Simulation summary

Formula & Case & Theory & Shortest bond length N-C [Å] & Longest bond length N-C [Å] & Hydrogen-bond length from H to its acceptor (accepted from O) [Å] & Height above the adsorbate-free surface's top heavy atom [Å] \\
\hline
(101) surface of α-cristobalite SiO2 with a single-silanol density of 4.9 nm⁻² & N atom (in a molecule with no bond to the surface; bonded to 2 C; accepting an H bond from O) of intact adsorbed 1,2,4-triazole, coverage 0.61 per nm² & r2SCAN+rVV10 & 1.33 & 1.36 & 1.77 & 1.4 \\